Calculated properties

We ran DFT-r2SCAN on La<sub>4</sub>Pd<sub>12</sub>Pt (Im-3m, cubic) (remark: metallic, and in good metals electrons carry most of the heat) and found that its bulk-to-shear modulus ratio is 4.85, its longitudinal sound velocity is 3.93 km/s, its speed of sound (transverse waves) is 1.58 km/s, its Debye-averaged speed of sound is 1.79 km/s, its characteristic Debye temperature Θ is 200 K and its amorphous limit of the lattice thermal conductivity is 0.56 W/mK.
When Ba8IrPt2Ag (P2/m) is calculated with DFT-r2SCAN (remark: metallic, and in good metals electrons carry most of the heat), the bulk-to-shear modulus ratio is 2.28, the longitudinal sound velocity is 2.51 km/s, the speed of sound (transverse waves) is 1.32 km/s, the Debye-averaged speed of sound is 1.47 km/s, the characteristic Debye temperature Θ is 124 K and the amorphous limit of the lattice thermal conductivity is 0.23 W/mK.
When Ca<sub>5</sub>SnTe<sub>6</sub> (C2/m, monoclinic) is calculated with r2SCAN+rVV10, the bulk-to-shear modulus ratio is 1.60, the longitudinal sound velocity is 4.08 km/s, the speed of sound (transverse waves) is 2.38 km/s, the Debye-averaged speed of sound is 2.64 km/s, the characteristic Debye temperature Θ is 247 K and the amorphous limit of the lattice thermal conductivity is 0.49 W/mK.
We ran DFT-r2SCAN on MnCo<sub>2</sub>InC (P4/mmm, tetragonal) (remark: metallic, and in good metals electrons carry most of the heat) and found that its bulk-to-shear modulus ratio is 1.74, its longitudinal sound velocity is 5.45 km/s, its speed of sound (transverse waves) is 3.11 km/s, its Debye-averaged speed of sound is 3.46 km/s, its characteristic Debye temperature Θ is 448 K and its amorphous limit of the lattice thermal conductivity is 1.2 W/mK.
When alpha-copper(II) nitrate is calculated with DFT-r2SCAN, the bulk-to-shear modulus ratio is 1.50, the longitudinal sound velocity is 3.47 km/s, the speed of sound (transverse waves) is 2.06 km/s, the Debye-averaged speed of sound is 2.28 km/s, the characteristic Debye temperature Θ is 288 K and the amorphous limit of the lattice thermal conductivity is 0.76 W/mK.
We ran DFT-r2SCAN on MgZn4S5 (P3m1) and found that its bulk-to-shear modulus ratio is 2.39, its longitudinal sound velocity is 5.59 km/s, its speed of sound (transverse waves) is 2.90 km/s, its Debye-averaged speed of sound is 3.24 km/s, its characteristic Debye temperature Θ is 354 K and its amorphous limit of the lattice thermal conductivity is 0.85 W/mK.
When LaScCu2 (P4/mmm) is calculated with DFT-r2SCAN (remark: metallic, and in good metals electrons carry most of the heat), the bulk-to-shear modulus ratio is 2.55, the longitudinal sound velocity is 4.12 km/s, the speed of sound (transverse waves) is 2.09 km/s, the Debye-averaged speed of sound is 2.34 km/s, the characteristic Debye temperature Θ is 256 K and the amorphous limit of the lattice thermal conductivity is 0.62 W/mK.
When RhPtZn3Sn2 (P63/mmc) is calculated with DFT-r2SCAN (remark: metallic, and in good metals electrons carry most of the heat), the bulk-to-shear modulus ratio is 2.93, the longitudinal sound velocity is 4.32 km/s, the speed of sound (transverse waves) is 2.09 km/s, the Debye-averaged speed of sound is 2.35 km/s, the characteristic Debye temperature Θ is 268 K and the amorphous limit of the lattice thermal conductivity is 0.69 W/mK.
We ran DFT-r2SCAN on Sc3FeAl3Si2 (P-62m) (remark: metallic, and in good metals electrons carry most of the heat) and found that its bulk-to-shear modulus ratio is 1.24, its longitudinal sound velocity is 7.84 km/s, its speed of sound (transverse waves) is 4.89 km/s, its Debye-averaged speed of sound is 5.39 km/s, its characteristic Debye temperature Θ is 628 K and its amorphous limit of the lattice thermal conductivity is 1.5 W/mK.
We ran DFT-r2SCAN on Sc<sub>3</sub>CoP<sub>2</sub> (Pnma, orthorhombic) (remark: metallic, and in good metals electrons carry most of the heat) and found that its bulk-to-shear modulus ratio is 1.59, its longitudinal sound velocity is 7.09 km/s, its speed of sound (transverse waves) is 4.15 km/s, its Debye-averaged speed of sound is 4.60 km/s, its characteristic Debye temperature Θ is 536 K and its amorphous limit of the lattice thermal conductivity is 1.3 W/mK.
When Mg<sub>3</sub>In<sub>2</sub>Sn (P4/mmm, tetragonal) is calculated with DFT-r2SCAN (remark: metallic, and in good metals electrons carry most of the heat), the bulk-to-shear modulus ratio is 2.62, the longitudinal sound velocity is 3.79 km/s, the speed of sound (transverse waves) is 1.91 km/s, the Debye-averaged speed of sound is 2.14 km/s, the characteristic Debye temperature Θ is 224 K and the amorphous limit of the lattice thermal conductivity is 0.52 W/mK.
We ran r2SCAN+rVV10 on C<sub>13</sub>H<sub>22</sub>B<sub>2</sub>N<sub>2</sub>Zn (P-1, triclinic) and found that its bulk-to-shear modulus ratio is 2.77, its longitudinal sound velocity is 3.49 km/s, its speed of sound (transverse waves) is 1.72 km/s, its Debye-averaged speed of sound is 1.93 km/s, its characteristic Debye temperature Θ is 280 K and its amorphous limit of the lattice thermal conductivity is 0.91 W/mK.
We ran DFT-r2SCAN on Hf3GeO8 (I-42m) and found that its bulk-to-shear modulus ratio is 4.27, its longitudinal sound velocity is 5.65 km/s, its speed of sound (transverse waves) is 2.39 km/s, its Debye-averaged speed of sound is 2.70 km/s, its characteristic Debye temperature Θ is 363 K and its amorphous limit of the lattice thermal conductivity is 1.2 W/mK.
When Hf<sub>2</sub>PdP<sub>2</sub> (P6<sub>3</sub>/mmc, hexagonal) is calculated with DFT-r2SCAN (remark: metallic, and in good metals electrons carry most of the heat), the bulk-to-shear modulus ratio is 2.75, the longitudinal sound velocity is 4.92 km/s, the speed of sound (transverse waves) is 2.43 km/s, the Debye-averaged speed of sound is 2.73 km/s, the characteristic Debye temperature Θ is 317 K and the amorphous limit of the lattice thermal conductivity is 0.83 W/mK.
When Ca<sub>4</sub>Pd<sub>2</sub>Ag<sub>5</sub> (P2/m, monoclinic) is calculated with DFT-r2SCAN (remark: metallic, and in good metals electrons carry most of the heat), the bulk-to-shear modulus ratio is 2.73, the longitudinal sound velocity is 3.68 km/s, the speed of sound (transverse waves) is 1.83 km/s, the Debye-averaged speed of sound is 2.05 km/s, the characteristic Debye temperature Θ is 215 K and the amorphous limit of the lattice thermal conductivity is 0.51 W/mK.
When YAu<sub>2</sub>Sn (Fm-3m, cubic) is calculated with DFT-r2SCAN (remark: metallic, and in good metals electrons carry most of the heat), the bulk-to-shear modulus ratio is 5.69, the longitudinal sound velocity is 3.23 km/s, the speed of sound (transverse waves) is 1.22 km/s, the Debye-averaged speed of sound is 1.38 km/s, the characteristic Debye temperature Θ is 148 K and the amorphous limit of the lattice thermal conductivity is 0.41 W/mK.